Computed values

Q: What does HSE06 give for a Ga vacancy near the interface of Al2O3 on GaN(0001) (0.8 Å into the GaN from interface 1, the Ga face, (0001), of GaN against Al2O3) (remark: one site in one model; shallow levels aren't counted; the defect moves or rebonds away from this site; includes a wider rearrangement of the stack)?
A: The lowest-energy charge state with the Fermi level at the GaN valence band edge is 4 e and the stable charge state for the Fermi level at the GaN conduction band minimum is -3 e.

Q: What does HISS give for the Ga_Si substitutional defect near the SiO₂/GaN interface, polar-face model (3.5 Å from the Ga-face GaN (0001) interface (interface 1) into the amorphous SiO₂, bonded to 4 O) (remark: one site in one model; shallow levels aren't counted)?
A: The lowest-energy charge state with the Fermi level at the GaN valence band edge is 0.00 e and the stable charge state for the Fermi level at the GaN conduction band minimum is -1 e.

Task: estimate the HSE06 result for interstitial O near the Al₂SiO₅/GaN(0001) interface (3.1 Å into the amorphous Al2SiO5 from interface 2, the N face, (000-1), of GaN against Al2SiO5, bonded to 1 Al + 1 O at charge +1, bonded to 1 Al + 1 Si at charge -2) (remark: one site in one model; shallow levels aren't counted; includes a wider rearrangement of the stack; the defect moves or rebonds away from this site).
Answer: lowest-energy charge state with the Fermi level at the GaN valence band edge 1 e and stable charge state for the Fermi level at the GaN conduction band minimum -2 e

Task: estimate the HISS result for a nitrogen dangling bond with two Si neighbours and one Ga neighbour plus an added F atom, near the interface of Si₃N₄ grown on the polar faces of GaN (1.1 Å into amorphous Si₃N₄ from interface 1 (Ga face, (0001), of GaN)) (remark: one site in one model; shallow levels aren't counted; a lower structure may be missing; the passivant doesn't stay bonded at the defect; the defect moves or rebonds away from this site; a nearby site is lower; a lower state of another sort isn't counted; the carrier is trapped on other atoms nearby).
Answer: lowest-energy charge state with the Fermi level at the GaN valence band edge 1 e and stable charge state for the Fermi level at the GaN conduction band minimum -2 e